| Compound | Symmetry | Method | Remark | Result |
|---|---|---|---|---|
| Cr2SnO5 | Cmcm | r²SCAN+U+rVV10 | - | largest atomic moment 2.38 μB; magnetisation 0.00 T; lead of parallel spins over the best other order -3 meV per magnetic atom |
| Zr2Mn3Ge | P63/mmc | DFT (r2SCAN) | - | largest atomic moment 3.39 μB; magnetisation 0.00 T; size of the spin polarisation at Fermi level 0.00 %; lead of parallel spins over the best other order -52 meV per magnetic atom |
| CaAgCoF6 | C2 | r²SCAN+U | the magnetic order is undecided | largest atomic moment 3.15 μB; magnetisation 0.12 T |
| LiAgFeNbO5 | Cmc21 | DFT (r2SCAN) | - | largest atomic moment 3.57 μB; magnetisation 0.00 T; lead of parallel spins over the best other order -391 meV per magnetic atom |
| Gd2IrO5 | P21/c | r²SCAN+rVV10 | the magnetic order is undecided | largest atomic moment 6.83 μB; magnetisation 0.12 T; size of the spin polarisation at Fermi level 100 %; lead of parallel spins over the best other order -4 meV per magnetic atom |
| MoNiIrSi2 | P-1 | DFT (r2SCAN) | - | largest atomic moment 0.26 μB; magnetisation 0.00 T; size of the spin polarisation at Fermi level 0.00 %; lead of parallel spins over the best other order -5 meV per magnetic atom |
| Y4O5 | C2/m | r²SCAN+rVV10 | the magnetic order is undecided | largest atomic moment 0.31 μB; magnetisation 0.03 T; size of the spin polarisation at Fermi level 6 % |
| CuCoVO4 | Cmcm | r²SCAN+U+rVV10 | the magnetic order is undecided | largest atomic moment 2.60 μB; magnetisation 0.46 T; lead of parallel spins over the best other order 0.0 meV per magnetic atom |
| FeZrF7 | Cmc21 | r²SCAN+U+rVV10 | - | largest atomic moment 4.09 μB; magnetisation 0.00 T; lead of parallel spins over the best other order -51 meV per magnetic atom |
| Sr2Bi3RuO12 | C2 | DFT (r2SCAN) | - | largest atomic moment 1.46 μB; magnetisation 0.00 T; lead of parallel spins over the best other order -54 meV per magnetic atom |
| LaFeSnO5 | Pbam | r²SCAN+U+rVV10 | - | largest atomic moment 3.89 μB; magnetisation 0.00 T; lead of parallel spins over the best other order -6 meV per magnetic atom |
| Cu3ZrO4 | C2/m | DFT (r2SCAN) | - | largest atomic moment 0.60 μB; magnetisation 0.00 T; lead of parallel spins over the best other order -13 meV per magnetic atom |
| Ti5Cu8Ga3 | Pmmm | DFT (r2SCAN) | the magnetic order is undecided | largest atomic moment 0.91 μB; magnetisation 0.11 T; size of the spin polarisation at Fermi level 23 %; lead of parallel spins over the best other order 2 meV per magnetic atom |
| Sc2V5Co6Sn2Sb5 | I-4m2 | DFT (r2SCAN) | the magnetic order is undecided | largest atomic moment 1.45 μB; magnetisation 0.06 T; size of the spin polarisation at Fermi level 79 %; lead of parallel spins over the best other order 0.0 meV per magnetic atom |
| CaLa3Mg5 | P-6m2 | DFT (r2SCAN) | - | largest atomic moment 0.31 μB; magnetisation 0.00 T; size of the spin polarisation at Fermi level 0.00 %; lead of parallel spins over the best other order -13 meV per magnetic atom |
| SrZrSi | Pmmn | DFT (r2SCAN) | the magnetic order is undecided | largest atomic moment 0.31 μB; magnetisation 0.02 T; size of the spin polarisation at Fermi level 0.00 % |
| Li2FeO3 | Cmc21 | r²SCAN+U | - | largest atomic moment 3.10 μB; magnetisation 0.00 T; lead of parallel spins over the best other order -111 meV per magnetic atom |
| NiP2Se7 | C2/m | r²SCAN+rVV10 | - | largest atomic moment 1.30 μB; magnetisation 0.00 T; lead of parallel spins over the best other order -10 meV per magnetic atom |
| Fe7Ge | Fm-3m | r²SCAN+rVV10 | - | largest atomic moment 2.92 μB; magnetisation 2.27 T; size of the spin polarisation at Fermi level 36 %; lead of parallel spins over the best other order 132 meV per magnetic atom |
| VPd5 | P4/nmm | DFT (r2SCAN) | - | largest atomic moment 1.53 μB; magnetisation 0.00 T; size of the spin polarisation at Fermi level 0.00 %; lead of parallel spins over the best other order -66 meV per magnetic atom |
| CaY5Ni2N6 | P4mm | DFT (PBEsol) | the magnetic order is undecided | largest atomic moment 0.20 μB; magnetisation 0.04 T; size of the spin polarisation at Fermi level 45 %; lead of parallel spins over the best other order 1 meV per magnetic atom |
| CoNi2B | Pnma | DFT (r2SCAN) | - | largest atomic moment 1.51 μB; magnetisation 0.61 T; size of the spin polarisation at Fermi level 38 %; lead of parallel spins over the best other order 14 meV per magnetic atom |
| NbVC2 | R-3m | DFT (r2SCAN) | the magnetic order is undecided | largest atomic moment 0.32 μB; magnetisation 0.00 T; size of the spin polarisation at Fermi level 0.00 %; lead of parallel spins over the best other order -1 meV per magnetic atom |
| Ti5Nb2Mn9Zn2 | C2 | DFT (r2SCAN) | the magnetic order is undecided | largest atomic moment 3.34 μB; magnetisation 0.00 T; size of the spin polarisation at Fermi level 0.00 % |